Computed values

Crystal; Case; Method; Remark; Result
vacancy-compensated Zr-doped rocksalt ZnO (Zr on 4.17% and vacancies on 4.17% of all cation sites); zero stress, one Zn44Zr2O48 special quasirandom structure (SQS); r2SCAN+rVV10; not checked against measurements; a-axis length 4.264 Å
layered hexagonal phase of GaN containing magnesium at 8.33% and hafnium at 8.33% of the cation sites, constrained to stay flat; Ga40Mg4Hf4N48 SQS supercell, one configuration, coherent with wurtzite (0001) at 0% biaxial strain; PBEsol; not checked against measurements; "a-axis length 3.233 Å; c lattice parameter 4.969 Å"
co-substituted layered hexagonal Al0.75Sc0.25N (no buckling allowed) with Si at a cation fraction of 4.17% and C at an anion fraction of 4.17%; zero stress, one Al34Sc12Si2C2N46 special quasirandom structure (SQS); PBEsol; not checked against measurements; "a-axis length 3.395 Å; c lattice parameter 4.258 Å"
wurtzite AlN with Mg on 25% of the cation sites and Hf on 25% of the cation sites, with the dopants filling whole columns along c; stress-free, Al24Mg12Hf12N48 cell; r2SCAN+rVV10; not checked against measurements; "a-axis length 3.323 Å; c lattice parameter 4.953 Å"